Simulation summary

rev-vdW-DF2 predicts that the reaction Rh(hfac)(CO)2* → Rh(CO)2* + hfac* on Rh(211) precovered with 5.6 CO per nm² (1.78 nm² cell, hfac: hexafluoroacetylacetonate) (remark: the barrier may be too high, as the path starts above the reactants' lowest state; DFT didn't follow the whole path) has a r(Rh···O) of the scissile bond in the transition structure of 2.28 Å, a modulus of the imaginary harmonic frequency of the transition structure on a rigid slab of 55 cm⁻¹, a q_Bader(ads) at the TS of -0.64 e and a zero-point energy contribution to the forward activation barrier of -0.03 eV.